Simulation summary

amorphous ternary oxide containing indium and zinc in a mole ratio of 1 to 1, O atom (bonded to 2 In and 2 Zn; 3.99 Å from the defect) at interstitial H (charge -1; as H on metal; nearest metals In at 2.0 Å, In at 2.0 Å, Zn at 2.8 Å, In at 2.9 Å and In at 3.8 Å)
functional: r2SCAN
remark: not checked against measurements; a learned potential made the glass; usually not the lowest form at this charge; without the cell's charged background, about 0.2 eV higher per unit of positive charge; with the core hole its sign may differ
initial-state O 1s binding-energy shift (relative to its element's mean in the defect-free film): 0.12 eV
initial-state O 1s binding-energy shift (relative to the same atom without the defect): -0.12 eV